Simulation summary

According to PBEsol+D3(BJ), Cu2HgSiS2TeSe (P1) (remark: doubtful: it includes the strain energy of another functional's geometry) has an enthalpy of mixing ΔH_mix from the C2 end members Cu2HgSiS2Se2 and Cu2HgSiS2Te2 of 6.059 meV/atom.